First-principles data

HSE06 run on RbMgHF2 (P4/mmm, tetragonal) finished: calculated VBM–CBM gap = 7.05 eV